[DFT-r2SCAN] HRhS2, sheet: unit cell dimension a = 3.545 Å, length of lattice vector b = 4.636 Å, thickness between the outermost atoms = 6.108 Å
[DFT-PBEsol] U₂Ni₂Sn (space group P4/mbm), Co at the Ni position, with 25% cobalt: unit cell dimension a = 6.687 Å, lattice parameter c = 3.965 Å, ⟨dNN⟩ (dopant site, 9-fold coordination) = 2.703 Å, per-atom volume change ΔV/V0 = -0.972 %
[DFT-r2SCAN] Hf₂ZrNi (space group P4/mmm): unit cell dimension a = 3.188 Å, lattice parameter c = 7.500 Å
[DFT-r2SCAN] SrLaTi₂O₆ (space group Pmn2₁), N at the O position (site 3 of 4), substituted fraction x = 1/24: unit cell dimension a = 7.794 Å, length of lattice vector b = 5.555 Å, lattice parameter c = 5.567 Å, ⟨dNN⟩ (dopant site, 2-fold coordination) = 1.919 Å, per-atom volume change ΔV/V0 = -0.076 %
[DFT-PBEsol] Ti₃SiO₈ (space group Pm): unit cell dimension a = 5.756 Å, length of lattice vector b = 3.656 Å, lattice parameter c = 8.749 Å
[r²SCAN+D3(BJ)] TaS2 (space group R-3m): unit cell dimension a = 3.362 Å, lattice parameter c = 36.04 Å; vs experimental value: a = 3.32 Å (γ, C19 type, X-ray diffraction)
[DFT-PBEsol] Tl₂MnSnCl₆ (space group R3̄) (remark: not the ground state): unit cell dimension a = 7.416 Å, lattice parameter c = 17.30 Å, D_calc = 4.806 g cm⁻³, ⟨dNN⟩ = 2.654 Å, minimum distance between any two atoms = 2.482 Å
[DFT-r2SCAN] V₂Mo₂Al₃ (space group R3̄m): unit cell dimension a = 4.342 Å, lattice parameter c = 18.58 Å, D_calc = 6.151 g cm⁻³, ⟨dNN⟩ = 2.593 Å, minimum distance between any two atoms = 2.560 Å